First-principles data

Within r²SCAN-D4//ωB97X-D3(BJ), the gas-phase abstraction Nb(CH3)3Cl2 + OH → Nb(CH2)(CH3)2Cl2 + H2O (remark: the same calculation in ωB97M-V missed its lab check on transition metals' reaction enthalpies; a species has a lower, rearranged form) is found to have a molar reaction enthalpy ΔrH at T = 298 K of -92.6 kJ mol⁻¹.
*CHC(O)CCHO → *CC(O)CCHO + *H over Ir(100) was studied in r²SCAN+rVV10//rev-vdW-DF2 (remark: the same calculation in rev-vdW-DF2 missed its lab check), where its reaction barrier measured from the adsorbed reactant equals 1.02 eV.